Relaxed structures from a DFT study of Si on Al's site near the interface of amorphous Al2O3 on amorphous InGa3Zn2O8

They can include metastable forms and reference structures, such as a clean host or a free molecule. Learned potentials proposed many of the starting structures, and made any amorphous part.

A periodic cell (Al51Ga30In10O158SiZn20, charge +1), relaxed in r2SCAN:
270
Lattice="11 0 0 0 11 0 0 0 25.3497" pbc="T T T"
Ga 8.35 3.909 0.22
O 7.862 9.367 0.204
O 0.277 9.891 0.274
In 2.495 3.893 0.43
Zn 7.575 0.333 0.726
Zn 3.597 0.67 0.688
O 5.58 7.158 0.65
Ga 9.575 9.081 0.922
Ga 5.525 5.225 0.959
Ga 3.415 7.321 1.01
O 8.916 5.472 1.137
O 5.792 3.207 1.196
O 3.665 5.451 1.163
O 1.496 7.713 1.196
In 10.961 6.178 1.252
O 8.963 2.827 1.601
O 2.985 2.287 1.672
Zn 10.908 2.855 1.698
O 3.279 10.088 1.718
O 0.344 0.976 1.759
Zn 1.426 9.696 1.904
O 8.968 10.55 2.124
O 6.257 0.359 2.17
O 0.767 4.454 2.319
O 9.846 7.79 2.321
Ga 6.023 2.103 2.614
O 5.988 5.52 2.794
Zn 8.271 6.406 2.756
O 3.921 7.806 2.776
O 7.224 8.008 3.056
Ga 10.27 0.369 3.163
Zn 8.68 3.681 3.271
Ga 5.604 7.29 3.362
Ga 3.832 9.856 3.445
Ga 2.808 2.01 3.456
In 7.265 10.017 3.468
O 0.359 9.824 3.597
O 4.633 2.544 3.859
O 7.267 2.459 3.93
Zn 4.753 4.581 3.9
O 0.924 6.711 3.863
Ga 10.685 8.066 3.961
O 2.843 0.338 4.118
Ga 1.249 4.806 4.075
O 9.997 1.865 4.268
O 8.703 5.25 4.293
Zn 2.767 7.135 4.319
O 5.4 9.757 4.392
O 1.741 2.947 4.577
O 3.089 5.216 4.672
O 8.652 10.687 4.912
O 2.934 8.909 5.032
Zn 1.584 10.344 5.129
Ga 8.297 1.531 5.201
O 5.153 7.223 5.18
Ga 5.471 2.457 5.562
O 5.889 4.267 5.613
O 10.014 8.002 5.639
O 0.506 4.699 5.824
Zn 10.695 2.903 5.862
Ga 4.595 8.854 5.982
O 6.637 1.147 6.099
In 7.8 4.997 6.204
Zn 4.789 5.85 6.416
O 8.741 2.873 6.489
In 2.424 3.865 6.535
Zn 10.738 6.331 6.594
O 4.034 2.441 6.736
In 9.116 9.586 6.691
O 0.538 10.297 6.692
O 4.517 10.453 6.994
O 7.081 9.175 7.209
O 0.944 2.455 7.441
Ga 6.297 10.82 7.38
O 9.177 5.745 7.487
O 1.321 7.059 7.479
O 3.622 5.095 7.75
O 6.303 6.009 7.655
Zn 1.498 0.583 7.772
O 4.202 8.054 7.793
Ga 0.842 8.751 7.78
O 8.85 0.268 8.07
Ga 4.432 1.929 8.451
In 8.028 2.225 8.471
O 10.102 8.877 8.492
O 6.117 1.175 8.694
Zn 2.88 6.713 8.701
Ga 3.848 9.796 8.68
In 6.175 7.83 8.773
O 3.137 0.753 8.91
O 2.013 9.555 8.899
Ga 5.447 4.837 8.952
O 7.122 3.999 9.107
Ga 0.36 2.742 9.212
Zn 8.77 5.131 9.25
O 9.638 3.224 9.525
O 5.476 9.71 9.631
O 0.241 0.881 9.719
O 4.499 3.304 9.666
O 1.612 3.964 9.811
Ga 9.589 10.922 9.773
Ga 9.495 7.915 9.932
O 4.854 6.309 9.966
O 7.77 7.332 9.993
Zn 1.898 0.062 10.38
O 10.053 6.234 10.377
Zn 6.29 0.242 10.562
O 8.202 0.99 10.561
O 2.105 6.953 10.617
Ga 3.078 3.36 10.819
O 9.8 9.479 11.004
In 0.757 5.421 11.159
O 2.985 9.826 11.331
O 2.446 1.779 11.542
In 9.123 2.579 11.651
Zn 7.857 6.304 11.736
Ga 4.446 6.374 11.766
Ga 2.199 8.307 11.9
O 10.98 3.527 11.984
O 3.52 4.69 12.042
O 5.319 1.034 12.059
O 8.232 4.46 12.169
O 6.092 6.877 12.433
Zn 3.669 0.191 12.524
O 10.288 1.09 12.842
Ga 1.067 1.582 12.813
Ga 9.859 9.107 12.853
O 3.506 7.485 12.973
O 8.519 7.824 12.982
O 0.642 8.341 13.015
O 0.621 5.652 13.287
Ga 6.183 1.872 13.408
O 1.963 0.093 13.512
Ga 6.757 8.231 13.541
O 8.029 2.125 13.639
O 5.986 3.684 13.68
Al 0.05 4.064 13.693
Zn 4.105 4.142 13.761
Al 7.824 4.088 13.848
O 6.585 10.027 13.778
O 1.279 2.868 14.088
Al 0.713 7.062 14.284
O 9.719 10.017 14.45
Ga 9.455 0.939 14.591
O 9.555 4.051 14.632
O 7.514 5.595 14.83
Al 3.759 7.512 14.804
O 4.22 5.714 15.014
O 5.524 1.356 15.119
O 5.794 7.612 15.102
O 3.387 9.315 15.087
Al 2.018 10.488 15.139
O 2.112 6.807 15.272
Al 6.499 10.843 15.307
O 10.355 7.276 15.359
O 3.313 3.433 15.499
Al 5.887 5.787 15.628
Al 8.797 6.487 15.757
O 8.088 0.375 15.915
O 10.558 1.906 15.914
Al 1.484 2.523 15.851
Al 2.587 5.143 15.883
O 2.327 0.965 16.049
Al 9.974 8.995 15.957
O 8.29 8.204 16.134
O 0.705 9.665 16.056
Al 4.813 2.695 16.159
O 0.9 4.296 16.152
Al 9.86 3.565 16.41
O 5.839 4.124 16.485
O 5.783 9.817 16.526
Al 6.598 8.207 16.75
Al 4.108 9.391 16.718
O 8.143 2.882 16.978
O 9.021 5.182 16.994
O 4.139 7.683 17.023
O 6.719 6.355 17.214
Al 7.341 4.419 17.384
Al 8.052 1.214 17.477
O 2.745 5.333 17.628
O 4.39 1.975 17.677
O 2.969 10.214 17.664
O 1.634 2.536 17.814
Al 1.215 9.633 17.784
Al 2.766 1.038 17.928
O 10.271 9.109 18.131
O 10.388 3.468 18.221
Al 1.284 4.359 18.206
Al 2.975 7.009 18.15
O 1.503 7.971 18.249
O 6.613 0.641 18.326
O 9.446 0.822 18.494
O 6.88 8.52 18.495
O 0.973 0.208 18.608
Al 0.015 1.812 18.555
O 0.23 5.756 18.568
Al 9.606 5.061 18.932
Al 7.33 6.843 18.941
Al 10.847 7.45 18.959
O 9.069 6.84 19.103
Al 5.219 1.579 19.216
O 7.487 4.757 19.152
Al 6.462 10.091 19.381
Al 9.55 10.258 19.357
O 3.495 0.951 19.684
O 4.823 9.387 19.707
O 3.594 6.837 19.782
O 1.982 4.258 20.026
O 6.038 6.341 20.128
O 6.074 3.01 20.171
O 8.042 10.079 20.22
O 0.544 1.904 20.273
Al 1.056 0.161 20.495
Si 6.253 4.7 20.51
O 5.84 0.541 20.613
O 2.168 9.743 20.59
O 9.87 4.694 20.651
O 0.273 7.495 20.684
Al 4.984 7.844 20.671
Al 3.825 10.476 20.691
Al 3.043 5.495 20.759
O 10.513 10.335 20.799
Al 1.392 3.067 21.216
O 4.548 4.603 21.294
Al 6.684 1.819 21.523
Al 0.136 5.826 21.527
Al 1.813 8.155 21.542
O 6.391 8.505 21.588
O 7.216 4.848 21.925
O 1.916 6.234 21.898
O 3.673 8.239 21.903
Al 7.702 9.558 21.886
O 8.356 2.354 21.981
Al 8.99 4.198 22.127
O 2.778 2.495 22.234
O 1.11 0.405 22.288
O 0.477 3.994 22.384
O 4.009 10.966 22.475
Al 10.717 10.177 22.612
Al 4.227 3.425 22.654
O 9.822 6.028 22.726
O 9.182 9.055 22.728
O 7.181 0.109 22.833
O 5.718 2.499 22.843
O 0.901 8.818 23.042
Al 2.575 0.863 23.05
O 5.044 6.355 23.324
Al 6.625 5.764 23.418
Al 8.538 1.356 23.475
Al 9.312 7.465 23.544
Al 4.275 7.888 23.497
Al 5.453 10.807 23.537
O 10.032 0.474 23.882
O 9.31 3.781 23.931
O 7.633 7.097 24.013
Al 0.082 3.967 24.072
O 5.458 9.132 24.119
O 4.094 3.513 24.412
O 2.948 7.991 24.643
O 2.16 0.575 24.703
Al 5.756 2.616 24.765
O 6.681 4.565 24.778
Al 1.121 8.376 24.789
O 5.159 0.885 24.892
O 7.58 1.914 24.863
O 0.955 5.174 24.992
O 10.33 7.69 24.983
O 0.548 2.598 25.083
Al 6.652 8.194 25.06
Al 0.449 0.751 25.241

A periodic cell (Al51Ga30In10O158SiZn20, net moment 1 μB), relaxed in r2SCAN:
270
Lattice="11 0 0 0 11 0 0 0 25.3497" pbc="T T T"
Ga 8.352 3.923 0.216
O 7.869 9.374 0.184
O 0.281 9.894 0.261
In 2.488 3.896 0.44
O 5.568 7.155 0.614
Zn 7.594 0.346 0.731
Zn 3.599 0.668 0.693
Ga 9.576 9.085 0.916
Ga 5.52 5.226 0.958
Ga 3.417 7.329 1.004
O 8.922 5.487 1.113
O 5.789 3.211 1.188
O 3.661 5.458 1.151
O 1.5 7.72 1.186
In 10.971 6.182 1.26
O 8.966 2.834 1.584
O 2.988 2.283 1.666
Zn 10.907 2.846 1.707
O 3.282 10.072 1.7
O 0.342 0.967 1.76
Zn 1.422 9.709 1.905
O 8.973 10.557 2.105
O 6.257 0.363 2.156
O 0.79 4.444 2.296
O 9.847 7.797 2.31
Ga 6.022 2.106 2.611
Zn 8.27 6.406 2.743
O 5.989 5.526 2.784
O 3.928 7.802 2.768
O 7.219 8.018 3.008
Ga 10.261 0.366 3.179
Zn 8.705 3.667 3.278
Ga 5.611 7.295 3.368
Ga 3.835 9.846 3.432
Ga 2.812 2.01 3.455
In 7.268 10.023 3.462
O 0.362 9.822 3.596
O 0.921 6.705 3.82
O 4.634 2.544 3.853
O 7.273 2.466 3.913
Zn 4.762 4.585 3.906
Ga 10.684 8.062 3.956
O 2.845 0.328 4.098
Ga 1.254 4.8 4.063
O 9.991 1.899 4.244
O 8.707 5.259 4.275
Zn 2.759 7.132 4.307
O 5.404 9.742 4.375
O 1.742 2.948 4.569
O 3.088 5.223 4.66
O 8.687 10.7 4.879
O 2.944 8.9 5.022
Zn 1.595 10.337 5.129
Ga 8.293 1.539 5.194
O 5.178 7.216 5.182
Ga 5.461 2.454 5.566
O 5.887 4.264 5.607
O 10.018 7.999 5.635
O 0.502 4.71 5.805
Zn 10.684 2.915 5.864
Ga 4.608 8.848 5.977
O 6.63 1.128 6.066
In 7.806 5.006 6.19
Zn 4.798 5.848 6.423
O 8.727 2.884 6.482
In 2.418 3.877 6.538
Zn 10.741 6.333 6.599
O 4.019 2.434 6.732
In 9.121 9.591 6.682
O 0.559 10.294 6.701
O 4.522 10.45 6.984
O 7.081 9.169 7.188
O 0.932 2.47 7.434
Ga 6.305 10.82 7.373
O 9.179 5.747 7.49
O 1.319 7.056 7.493
Zn 1.506 0.61 7.745
O 6.317 5.997 7.658
O 3.629 5.096 7.755
O 4.213 8.046 7.778
Ga 0.848 8.753 7.797
O 8.835 0.273 8.058
Ga 4.423 1.925 8.448
In 8.024 2.237 8.473
O 10.103 8.895 8.505
O 6.112 1.177 8.683
Zn 2.889 6.716 8.703
Ga 3.854 9.788 8.668
In 6.186 7.828 8.764
O 3.128 0.739 8.9
O 2.032 9.508 8.935
Ga 5.453 4.832 8.962
Ga 0.357 2.739 9.211
O 7.124 4.003 9.161
Zn 8.771 5.135 9.251
O 9.638 3.229 9.53
O 5.476 9.705 9.628
O 0.238 0.877 9.717
O 4.497 3.295 9.669
O 1.613 3.961 9.814
Ga 9.585 10.912 9.759
Ga 9.5 7.916 9.939
O 4.857 6.313 9.964
O 7.773 7.335 10.004
Zn 1.886 0.038 10.365
O 10.057 6.235 10.388
Zn 6.291 0.239 10.555
O 8.199 0.982 10.562
O 2.136 6.943 10.644
Ga 3.078 3.356 10.821
O 9.802 9.476 11.018
In 0.764 5.42 11.155
O 2.98 9.835 11.357
O 2.446 1.776 11.55
In 9.113 2.579 11.642
Zn 7.848 6.298 11.733
Ga 4.427 6.382 11.757
Ga 2.197 8.313 11.912
O 10.98 3.517 11.986
O 3.52 4.689 12.046
O 5.322 1.035 12.063
O 8.236 4.461 12.192
O 6.081 6.872 12.439
Zn 3.656 0.216 12.521
Ga 1.057 1.589 12.808
O 10.278 1.096 12.857
Ga 9.853 9.101 12.858
O 3.503 7.488 12.989
O 8.517 7.812 13.006
O 0.643 8.341 13.034
O 0.619 5.647 13.294
Ga 6.182 1.871 13.411
O 1.951 0.105 13.526
Ga 6.75 8.226 13.539
O 8.025 2.127 13.663
O 5.983 3.681 13.705
Al 0.04 4.06 13.686
Zn 4.104 4.144 13.76
O 6.585 10.019 13.79
Al 7.824 4.081 13.862
O 1.266 2.868 14.1
Al 0.714 7.056 14.289
O 9.715 10.013 14.458
Ga 9.453 0.939 14.596
O 9.558 4.055 14.647
O 7.512 5.585 14.849
Al 3.755 7.51 14.81
O 4.216 5.711 15.026
O 5.523 1.353 15.129
O 5.793 7.607 15.112
O 3.379 9.313 15.101
Al 2.011 10.488 15.143
O 2.11 6.803 15.285
Al 6.498 10.841 15.313
O 10.359 7.271 15.37
O 3.309 3.43 15.505
Al 5.883 5.784 15.636
Al 8.8 6.482 15.758
O 8.086 0.371 15.925
O 10.556 1.904 15.934
Al 1.48 2.521 15.856
Al 2.588 5.139 15.89
Al 9.973 8.991 15.955
O 2.323 0.961 16.061
O 8.293 8.197 16.146
O 0.701 9.665 16.066
Al 4.812 2.693 16.161
O 0.903 4.293 16.176
Al 9.862 3.565 16.418
O 5.832 4.122 16.501
O 5.78 9.815 16.533
Al 4.106 9.39 16.727
Al 6.597 8.205 16.753
O 8.141 2.883 16.985
O 9.021 5.183 17.005
O 4.141 7.683 17.035
O 6.714 6.353 17.225
Al 7.34 4.421 17.388
Al 8.05 1.214 17.481
O 2.748 5.332 17.636
O 4.387 1.972 17.681
O 2.968 10.212 17.676
O 1.634 2.534 17.825
Al 1.213 9.631 17.792
Al 2.764 1.036 17.932
O 10.272 9.107 18.146
O 10.385 3.468 18.229
Al 1.282 4.359 18.205
Al 2.975 7.008 18.155
O 6.612 0.639 18.329
O 1.503 7.968 18.255
O 9.444 0.824 18.5
O 6.881 8.52 18.499
O 0.969 0.207 18.612
Al 0.013 1.812 18.555
O 0.228 5.757 18.572
Al 9.605 5.061 18.936
Al 7.329 6.843 18.945
Al 10.845 7.449 18.965
O 9.067 6.839 19.113
Al 5.217 1.575 19.219
O 7.487 4.755 19.157
Al 6.46 10.088 19.386
Al 9.551 10.26 19.361
O 3.492 0.948 19.689
O 4.82 9.384 19.704
O 3.594 6.837 19.787
O 1.979 4.261 20.028
O 6.036 6.339 20.129
O 6.075 3.005 20.169
O 8.043 10.084 20.221
O 0.541 1.906 20.275
Al 1.054 0.163 20.497
Si 6.251 4.696 20.509
O 5.838 0.536 20.613
O 2.161 9.741 20.585
O 9.872 4.691 20.654
O 0.273 7.492 20.689
Al 4.984 7.843 20.673
Al 3.82 10.467 20.692
Al 3.043 5.494 20.762
O 10.512 10.34 20.804
Al 1.392 3.067 21.216
O 4.546 4.596 21.286
Al 6.684 1.812 21.524
Al 0.139 5.822 21.534
Al 1.812 8.157 21.544
O 6.395 8.512 21.576
O 7.214 4.848 21.922
O 1.92 6.238 21.901
O 3.674 8.254 21.899
Al 7.704 9.563 21.887
O 8.355 2.355 21.972
Al 8.984 4.199 22.125
O 2.778 2.495 22.23
O 1.114 0.407 22.287
O 0.485 4 22.385
O 4.008 10.967 22.472
Al 10.717 10.182 22.616
Al 4.226 3.425 22.653
O 9.817 6.027 22.725
O 9.183 9.056 22.725
O 7.181 0.117 22.824
O 5.716 2.499 22.838
O 0.903 8.822 23.037
Al 2.578 0.866 23.053
O 5.044 6.362 23.282
Al 6.622 5.768 23.414
Al 8.543 1.37 23.474
Al 9.312 7.466 23.545
Al 4.279 7.892 23.493
Al 5.453 10.813 23.534
O 10.032 0.479 23.875
O 9.31 3.77 23.92
O 7.629 7.102 24.003
Al 0.082 3.966 24.074
O 5.463 9.137 24.108
O 4.091 3.52 24.407
O 2.949 7.993 24.631
O 2.161 0.577 24.702
Al 5.754 2.619 24.763
O 6.679 4.569 24.767
Al 1.122 8.379 24.787
O 5.149 0.892 24.882
O 7.574 1.916 24.855
O 0.952 5.178 24.984
O 10.334 7.693 24.974
O 0.546 2.596 25.079
Al 6.656 8.201 25.057
Al 0.452 0.752 25.246

A periodic cell (Al51Ga30In10O158SiZn20, charge +1), relaxed in r2SCAN:
270
Lattice="11 0 0 0 11 0 0 0 25.3497" pbc="T T T"
O 7.851 9.296 0.185
Ga 8.281 3.947 0.333
O 0.269 9.862 0.311
In 2.494 3.849 0.486
Zn 7.491 0.232 0.632
O 5.557 7.147 0.616
Zn 3.59 0.626 0.702
Ga 5.516 5.216 0.926
Ga 9.562 9.052 0.943
Ga 3.412 7.306 1.026
O 8.921 5.501 1.139
O 5.862 3.193 1.188
O 3.663 5.432 1.157
O 1.502 7.69 1.198
In 10.982 6.158 1.251
O 8.952 2.835 1.642
O 3.015 2.235 1.697
O 3.273 10.036 1.724
O 0.339 0.936 1.823
Zn 10.895 2.812 1.787
Zn 1.419 9.662 1.94
O 8.958 10.513 2.112
O 6.255 0.328 2.155
O 0.796 4.428 2.312
O 9.863 7.759 2.329
Ga 6.045 2.071 2.605
O 5.997 5.505 2.765
Zn 8.287 6.389 2.79
O 3.931 7.775 2.785
O 7.232 7.989 3.051
Ga 10.236 0.311 3.209
Zn 8.687 3.639 3.346
Ga 5.617 7.266 3.365
Ga 2.834 1.975 3.48
Ga 3.841 9.82 3.451
In 7.27 10.001 3.457
O 0.36 9.784 3.623
O 4.657 2.52 3.853
Zn 4.784 4.554 3.89
O 0.948 6.685 3.856
O 7.263 2.413 3.952
Ga 10.697 8.025 3.975
O 2.858 0.301 4.128
Ga 1.276 4.784 4.075
O 9.996 1.866 4.265
O 8.708 5.234 4.319
Zn 2.787 7.108 4.347
O 5.414 9.735 4.387
O 1.755 2.924 4.575
O 3.116 5.187 4.663
O 8.701 10.668 4.88
O 2.953 8.885 5.042
Zn 1.599 10.316 5.143
Ga 8.312 1.5 5.225
O 5.167 7.206 5.18
Ga 5.513 2.431 5.551
O 5.916 4.249 5.602
O 10.004 7.958 5.64
O 0.526 4.681 5.819
Zn 10.703 2.893 5.873
Ga 4.622 8.842 5.989
O 6.661 1.107 6.108
In 7.808 4.99 6.241
Zn 4.802 5.821 6.4
O 8.755 2.853 6.496
In 2.443 3.836 6.533
Zn 10.754 6.303 6.609
O 4.066 2.429 6.719
In 9.13 9.56 6.686
O 0.52 10.275 6.68
O 4.538 10.446 6.989
O 7.092 9.151 7.187
O 0.959 2.435 7.434
O 1.352 7.049 7.446
Ga 6.316 10.796 7.414
O 9.206 5.712 7.509
O 6.312 6.007 7.64
O 3.636 5.08 7.736
Zn 1.486 0.553 7.78
O 4.214 8.052 7.796
Ga 0.849 8.729 7.772
O 8.847 0.242 8.068
Ga 4.449 1.924 8.439
In 8.045 2.216 8.48
O 10.113 8.838 8.476
O 6.133 1.179 8.696
Zn 2.897 6.7 8.686
Ga 3.857 9.799 8.675
In 6.185 7.821 8.77
O 3.154 0.75 8.897
Ga 5.458 4.829 8.94
O 2.014 9.575 8.864
O 7.135 3.999 9.073
Ga 0.376 2.747 9.203
Zn 8.778 5.133 9.284
O 9.655 3.222 9.521
O 5.508 9.724 9.6
O 0.252 0.881 9.7
O 4.513 3.3 9.652
O 1.626 3.974 9.788
Ga 9.596 10.928 9.773
O 4.856 6.302 9.944
Ga 9.503 7.911 9.934
O 7.782 7.313 9.978
Zn 1.913 0.079 10.371
O 10.066 6.239 10.392
Zn 6.306 0.253 10.564
O 8.218 1.002 10.552
O 2.096 6.968 10.581
Ga 3.088 3.367 10.799
O 9.811 9.486 10.988
In 0.776 5.429 11.16
O 3 9.823 11.294
O 2.456 1.783 11.513
In 9.151 2.595 11.647
Ga 4.452 6.377 11.745
Zn 7.858 6.321 11.755
Ga 2.182 8.317 11.868
O 5.329 1.04 12.049
O 0.006 3.556 11.981
O 3.521 4.698 12.021
O 8.217 4.458 12.12
O 6.086 6.918 12.4
Zn 3.691 0.181 12.501
O 10.31 1.107 12.819
Ga 1.088 1.587 12.793
Ga 9.859 9.131 12.847
O 3.494 7.496 12.926
O 8.502 7.87 12.957
O 0.641 8.36 13.001
O 0.658 5.679 13.29
Ga 6.193 1.86 13.415
O 1.987 0.092 13.481
Ga 6.741 8.268 13.534
O 8.04 2.129 13.61
O 5.984 3.68 13.658
Al 0.097 4.086 13.7
Zn 4.094 4.128 13.743
Al 7.842 4.093 13.812
O 6.579 10.065 13.779
O 1.323 2.869 14.056
Al 0.701 7.093 14.295
O 9.725 10.062 14.43
Ga 9.466 0.982 14.578
O 9.57 4.044 14.574
O 7.535 5.627 14.725
Al 3.767 7.522 14.732
O 4.2 5.723 14.976
O 5.535 1.357 15.127
O 5.737 7.637 15.051
O 3.391 9.312 15.086
Al 2.032 10.502 15.111
O 2.119 6.855 15.275
O 10.315 7.331 15.332
Al 6.52 10.839 15.334
O 3.313 3.451 15.496
Al 5.895 5.789 15.537
Al 1.506 2.545 15.827
Al 8.72 6.568 15.758
O 8.106 0.419 15.906
O 10.587 1.939 15.901
Al 2.578 5.17 15.867
Al 9.951 9.044 15.942
O 2.339 0.974 16.031
O 0.717 9.689 16.028
Al 4.833 2.723 16.14
O 0.884 4.328 16.065
O 8.252 8.288 16.118
Al 9.899 3.639 16.36
O 5.864 4.133 16.438
O 5.803 9.811 16.552
Al 4.127 9.391 16.703
Al 6.576 8.139 16.816
O 8.187 2.983 16.872
O 9.086 5.275 16.954
O 6.766 6.334 17.04
O 4.211 7.711 17.123
Al 7.377 4.555 17.311
Al 8.066 1.334 17.422
O 2.695 5.354 17.62
O 4.38 2.044 17.668
Al 1.261 9.678 17.737
O 3.02 10.251 17.668
O 1.643 2.573 17.779
Al 2.787 1.084 17.903
O 10.245 9.158 18.086
O 10.437 3.542 18.188
Al 1.23 4.402 18.228
Al 2.981 7.014 18.155
O 1.532 8.029 18.242
O 6.62 0.776 18.284
O 9.445 0.902 18.454
Al 0.03 1.854 18.495
O 0.197 5.864 18.531
O 6.882 8.617 18.514
O 0.972 0.22 18.578
Al 9.573 5.139 18.876
Al 10.848 7.556 18.907
O 7.763 4.545 19.093
Al 5.212 1.731 19.215
O 9.057 6.941 19.259
Al 6.438 10.239 19.303
Al 9.55 10.345 19.31
O 3.477 1.022 19.668
Al 7.45 7.426 19.672
O 3.571 6.788 19.801
O 4.902 9.391 19.864
O 6.106 6.177 20.006
O 1.838 4.282 20.052
O 0.524 1.899 20.224
O 6.042 3.111 20.19
O 8.023 10.16 20.18
Si 6.65 4.645 20.332
Al 1.044 0.173 20.467
O 5.791 0.627 20.542
O 9.975 4.804 20.594
O 0.251 7.694 20.634
Al 4.922 7.733 20.637
O 2.211 9.789 20.604
Al 3.852 10.573 20.674
Al 2.94 5.467 20.821
O 10.487 10.362 20.774
Al 1.298 3.051 21.235
O 6.779 8.158 21.244
Al 0.038 6.071 21.381
O 4.242 4.605 21.521
Al 1.818 8.226 21.546
Al 6.721 1.677 21.668
O 7.405 4.832 21.848
Al 7.719 9.568 21.842
O 1.765 6.287 21.873
O 3.697 8.166 21.916
O 8.407 2.329 22.017
Al 9.251 4.147 22.09
O 1.061 0.407 22.268
O 2.647 2.486 22.324
O 0.144 3.655 22.426
O 3.96 10.976 22.475
Al 10.694 10.222 22.607
Al 4.145 3.384 22.709
O 9.876 6.013 22.738
O 9.18 9.073 22.727
O 6.967 10.99 22.673
O 5.683 2.468 22.866
Al 2.509 0.843 23.065
O 0.894 8.854 23.051
Al 6.702 5.693 23.331
O 5.159 6.37 23.292
Al 9.337 7.465 23.547
Al 4.264 7.804 23.515
Al 5.391 10.763 23.528
Al 8.857 1.803 23.669
O 10.08 0.544 23.959
O 7.673 7.049 23.971
O 5.495 9.054 23.993
O 9.301 3.626 24.052
Al 0.1 3.886 24.143
O 4.084 3.424 24.484
O 2.944 7.961 24.643
O 2.146 0.508 24.72
Al 5.751 2.547 24.763
O 6.699 4.559 24.754
Al 1.118 8.379 24.796
O 5.169 0.801 24.924
O 7.556 1.847 24.856
O 0.968 5.138 24.973
O 10.345 7.674 24.983
Al 6.657 8.123 24.998
O 0.589 2.564 25.184
Al 0.463 0.711 25.316
